Computed values

Formula	System	Theory	Remark	Result
amorphous In-Ga-O with In:Ga = 2:1	In atom (with a share of the trapped electrons; neighbours O at 2.15, 2.28, 2.38 and 2.41 Å; nearest metal In at 3.02 Å; 3.02 Å from the defect) at interstitial H (charge -1; as a hydroxyl; nearest metals In at 2.8 Å, In at 2.8 Å, In at 3.0 Å, In at 3.0 Å and In at 3.2 Å)	DFT (r2SCAN)	such values missed their lab check, which had only other elements; a learned potential made the glass; metals trap two of the electrons, and in HSE06 such forms are almost never as stable as charge +1; includes a lasting rearrangement of the glass	quadrupole coupling C_Q of ¹¹⁵In -354 MHz; field-gradient asymmetry η 0.30
amorphous In-Zn oxide (In:Zn = 2:1)	In atom (bonded to 5 O; 3.75 Å from the defect) at an O vacancy with one H 2.5 Å away (charge -1; as H on metal; the missing O was bonded to 4 In; the metals nearest to the vacant site are In at 1.6 Å, In at 1.9 Å, In at 2.4 Å, In at 2.6 Å and Zn at 3.6 Å)	LAK on r2SCAN geometries	such values missed their lab check, which had only other elements; a learned potential made the glass; it may ionize in a larger cell; metals trap two of the electrons, and in HSE06 such forms are almost never as stable as charge +1; the sign means little, as η is near 1	quadrupole coupling C_Q of ¹¹⁵In 161 MHz